Simulation summary

## Mg2La2Ag2Si3Ge (space group C2)
DFT-r2SCAN results
average nearest-neighbor distance around Si (CN = 5): 2.604 Å
average nearest-neighbor distance around Ge (CN = 5): 2.657 Å

## Y2Fe4Si3Ge (space group Amm2)
DFT-PBEsol results
average nearest-neighbor distance around Si (CN = 5): 2.300 Å